{"compound": "bare Ru(0001)", "system": "Br atom (bonded to 3 Ru of the surface; one of 3 alike) of reacted SiBr4 (split into BrSi (on Ru) and 3 × Br (on Ru)), coverage 0.99 per nm²", "method": "RPBE ΔSCF on r2SCAN+rVV10 geometries", "remark": "its lab check passed, but had no case like this; other products may be lower", "Br 3d5/2 core-electron binding energy (CEBE) from E_F on a scale anchored to one measured line [eV]": 69.36}
{"compound": "the gas-phase dissociative ionization e⁻ + YOF → YO + F⁺ + 2 e⁻", "method": "CCSD(T)//ωB97X-D3(BJ)", "remark": "not checked against measurements", "minimum energy thermochemically required for the reaction at 0 K [eV]": 23.20}
{"compound": "gas-phase reaction MoO2Br2 + NH3 → MoO2Br(NH2) + HBr", "method": "ωB97M-V//PBE0-D3(BJ)", "remark": "not checked against measurements", "molar enthalpy of reaction, Δ_rH_m, at 298 K [kJ/mol]": 43.3, "Gibbs free energy change of the reaction at 298 K and 1 bar [kJ/mol]": 43, "Gibbs free energy change of the reaction at 500 K and 1 bar [kJ/mol]": 41, "Gibbs free energy change of the reaction at 700 K and 1 bar [kJ/mol]": 39}
{"compound": "2×1 reconstruction of the Si0.5Ge0.5 (100) surface terminated with one hydrogen per dimerized atom", "system": "reaction Si-H* + BuSH → Si-SBu* + H2 (BuSH = butanethiol), 1.22 nm² supercell, gas pressure 10 Pa", "method": "transition-state theory on optB88-vdW//r2SCAN+rVV10", "remark": "r2SCAN+rVV10 missed its lab check on sticking probabilities; one random arrangement of the alloy", "log10(r_net / s⁻¹) per site at 150 °C, competing reactions neglected": -12.6, "log10(r_net / s⁻¹) per site at 250 °C, competing reactions neglected": -10.3, "log10(r_net / s⁻¹) per site at 350 °C, competing reactions neglected": -8.7, "log10(r_net / s⁻¹) per site at 450 °C, competing reactions neglected": -7.6}
{"compound": "rupture of the silicon-silicon bond in SiH(OSiH3)2-SiH3 (a molecular model of native oxide on Si) on attack by the HF2⁻ ion in water", "system": "microsolvated by 3 extra waters, 1 mol/L etchant, associative route", "method": "PBE0-D3(BJ)/SMD//B3LYP-D4", "remark": "this method missed its lab check", "relative Gibbs energy of the pre-reactive complex (25 °C, separated reactants as zero) [kJ/mol]": 39.9, "free energy of intermediate 1 (adduct) at 25 °C with respect to the separated reactants [kJ/mol]": 38.7, "free energy of intermediate 2, with the bond cleaved and a new group on the centre, relative to the isolated reactants at 25 °C [kJ/mol]": 54.6, "Gibbs free energy of TS3 (2 H transfers) relative to the separated reactants at 25 °C [kJ/mol]": 61.0, "Gibbs free energy of the product complex relative to the separated reactants at 25 °C [kJ/mol]": -90.3}
{"compound": "bare Cu(111)", "system": "surface Cu atom (bonded to 9 Cu, and to O of the adsorbate; 0.1 Å above the adsorbate-free surface's top heavy atom) beside intact adsorbed H2O, coverage 1.14 per nm²", "method": "r2SCAN on r2SCAN+rVV10 geometries", "ground-state Bader charge of Cu [e]": 0.14, "Cu Bader charge (core-hole state, incl. hole charge) [e]": 0.64}
{"compound": "amorphous InGaZnO4 with a low mass density of 4.75 g cm⁻³", "system": "In atom (neighbours O at 2.01, 2.05, 2.09 and 2.10 Å; nearest metal In at 3.22 Å; 2.15 Å from the defect) at an O vacancy (charge +2; the missing O was bonded to 2 In and 1 Ga; nearest metals In at 2.1 Å, In at 2.3 Å, Ga at 2.7 Å, Ga at 3.3 Å and Ga at 3.9 Å)", "method": "LAK ΔSCF on r2SCAN geometries", "remark": "not checked against measurements; a learned potential made the glass; without the cell's charged background, about 0.2 eV higher per unit of positive charge", "In 3d core-level shift (CLS) from the mean In binding energy in the pristine film [eV]": 0.26}
{"compound": "fcc Ir", "system": "iridium-vacancy-assisted migration of iridium-site copper, path: the lowest for long-range travel", "method": "RPBE", "remark": "a rival form or path lies close; the same calculation in PBEsol missed its lab check", "ΔV_m (> 0 if the migration barrier rises under compression) [Å³]": 2.3, "biaxial strain sensitivity of the activation energy for migration, (111) plane, tension positive, signed minimum over orientations [meV/%]": -118, "maximum ∂E_m/∂ε_biax over orientations, (111) plane, tensile strain positive [meV/%]": -47, "lower limit over orientations of the slope of hopping barrier versus tensile strain, uniaxial loading along [100] [meV/%]": -133, "highest change in migration barrier per unit tensile strain over all orientations, uniaxial stress along [100] [meV/%]": 34}
{"compound": "4H-SiC", "system": "interstitial molybdenum (Mo_i), under the most favourable growth conditions for the dopant, Δμ_Mo = -0.3 eV relative to the elemental phase", "method": "r2SCAN with HSE06 band edges", "remark": "a lower state may be missing; not checked against measurements", "E_f(q = +2, E_F = E_VBM) [eV]": 6.00, "E_f(q = +1, E_F = E_VBM) [eV]": 7.04, "E_f(q = 0, E_F = E_VBM) [eV]": 9.02, "energy of defect formation with the Fermi level at the gap centre [eV]": 8.61}
{"compound": "a Ga dangling bond (backed by three N) near the interface of SiO2 on GaN(1-100)", "system": "0.7 Å into the GaN from interface 1, total charge 0, reaction: Ga• + H2 → Ga-H + H", "method": "r2SCAN meta-GGA", "remark": "one path at one site in one model; a doubtful saddle; no saddle lies above both ends; not checked against measurements", "ΔE_TS vs. DB⁰ + H2(g) [eV]": 1.34}
{"compound": "Si–N scission of a water-solvated silicon nitride cluster (Si(NH2)3-NH2) by HF in combination with the H3O⁺ cation", "system": "associative mechanism, 3 additional explicit waters, preformed etchant complex at 1 mol/L", "method": "DLPNO-CCSD(T)/CBS//B3LYP-D4 plus ωB97M-V/SMD solvation", "remark": "this method missed its lab check", "relative Gibbs energy of the pre-reactive complex (25 °C, separated reactants as zero) [kJ/mol]": -41.4, "ΔG‡(TS1) vs. separated reactants (Si–O formation, 25 °C) [kJ/mol]": -31.7, "free energy of intermediate 1 (adduct) at 25 °C with respect to the separated reactants [kJ/mol]": -77.7, "relative Gibbs energy of TS2 (hydrogen transfer, 25 °C, separated reactants as zero) [kJ/mol]": -60.8, "second-intermediate free energy referenced to the free reactants (adduct, 25 °C) [kJ/mol]": -103.8, "Gibbs free energy of TS3 (2 H transfers) relative to the separated reactants at 25 °C [kJ/mol]": -89.5}
{"compound": "gaseous C6F12O", "system": "name: perfluoro(2-methyl-3-pentanone)", "method": "B2GP-PLYP-D3(BJ)//ωB97X-D3(BJ)", "ionization energy without geometry relaxation [eV]": 11.84, "first adiabatic ionization energy [eV]": 11.20, "EA_adiab [eV]": 1.65}
{"compound": "Si(001)-2×1 with adsorbed H on all spectator sites", "system": "band of the symmetric Ge-H stretch of GeH3 bonded to Si (2 modes per cell) at the reacting site after the step Ge2H6(g) → GeH3* + GeH3* (at the two atoms of one dimer (bare Si and bare Si)), slab model with a cell area of 2.4 nm²", "method": "rev-vdW-DF2", "remark": "the product may have lower forms", "mean internuclear distance r of the bonds taking part in the stretch [Å]": 1.542}
{"compound": "gas-phase dissociative electron attachment e⁻ + (CF3CO)2O → CF3C(O)OCO⁻ (as loosely held pieces) + CF3", "system": "parent molecule: trifluoroacetic anhydride", "method": "ωB97M-V//ωB97X-D3(BJ)", "remark": "not checked against measurements", "minimum energy thermochemically required for the reaction at 0 K [eV]": -0.39}
{"compound": "OH-terminated amorphous SiO2 (4.1 OH nm⁻²)", "system": "B atom (bonded to 3 H, and to O of the surface) of intact adsorbed BH3, surface coverage 0.69 nm⁻²", "method": "PBEsol ΔSCF on r2SCAN+rVV10 geometries", "remark": "its lab check passed, but had no case like this; one small patch, and a learned potential made the glass; the surface is metastable, as it has a lower form; at best metastable, as a reacted form is lower", "B 1s core-electron binding energy (CEBE) from the adsorbate-free substrate's vacuum level on a scale anchored to one measured line [eV]": 194.77}
{"compound": "amorphous oxide with a metal composition of In:Ga:Zn = 2:1:1", "system": "In atom (neighbours O at 2.04, 2.14, 2.15, 2.33 and 2.38 Å; nearest metal Ga at 3.22 Å; 4.68 Å from the defect) at interstitial H (charge 0; as H on metal; nearest metals In at 1.9 Å, Ga at 2.5 Å, In at 3.0 Å, Zn at 3.2 Å and In at 3.3 Å)", "method": "HSE06 on r2SCAN geometries", "remark": "a learned potential made the glass; the structure isn't a minimum in HSE06; this form is never the stable one in HSE06", "spin-up minus spin-down s-electron count in the atomic PAW sphere [electrons]": -0.003, "p component of the local spin magnetization in the PAW sphere [electrons]": -0.001, "atomic d spin population ρ_d within the PAW radius [electrons]": 0.001}